Q: What does r²SCAN+U give for Cu₃O₄ (P2₁, no. 4)?
A: The V/N is 10.1 Å³ per atom.

Q: What does r²SCAN give for YFeOs (Imma)?
A: The E_f is -0.24 eV atom⁻¹.

Q: What does PBEsol give for Ti₂V₄CoAl₃ (R-3m, no. 166)?
A: The rigidity modulus is 26 GPa and the elastic modulus is 73 GPa.

Task: estimate the r²SCAN+rVV10 result for CsRb2AuPb2Sn2 (Pmmn).
Answer: mass density 6.00 g cm⁻³, ΔE vs. competing phases -4 meV per atom and cohesive energy E_c 2.80 eV atom⁻¹